Calculated properties

[r2SCAN] tetragonal Nb5Ge3, (100) in-plane biaxial strain of +0.5%: density of states within about 0.4 eV of the Fermi level = 0.418 states/eV per atom, energy relative to the unstrained cell = 1.033 meV/atom, mean in-plane stress, positive in tension = 1.942 GPa